Simulation summary

Within HISS, a normal Hf-O bond in the near-interface region of HfO2 on Si(001) (1.7 Å into the amorphous HfO2 from interface 1, the upper (001) face of Si against HfO2, total charge 0, reaction: among the atoms of Hf-O + H2O, a step that breaks Si-O, Hf-O and O-H and forms Si-O, Si-O and O-H) (remark: one path at one site in one model; a more direct path may be much lower; more than one step, with one saddle converged; not checked against measurements) is found to have an energy of the transition state relative to the neutral site alone and H2O in the gas of 1.99 eV.
a normal Al-O bond in the near-interface region of the Al2O3/4H-SiC(0001) stack (1.3 Å into the amorphous Al2O3 from interface 1, the Si face, (0001), of 4H-SiC against Al2O3, total charge 0, reaction: Al-O + H2O → Al-OH + H-O) was studied in r2SCAN+rVV10 (remark: one path at one site in one model; an end point may not be fully relaxed; r2SCAN's zero-point terms may not suit the hybrids; not checked against measurements), where its energy of the transition state relative to the neutral site alone and H2O in the gas equals 0.58 eV.